DFT results

With r²SCAN, we obtain for Ca2CuP2 (C2/m) a partial DOS of Ca 3d states at EF per eV and Ca atom of 0.095, a partial DOS of Cu 3d states at EF per eV and Cu atom of 0.011 and a partial DOS of P 3p states at EF per eV and P atom of 0.031.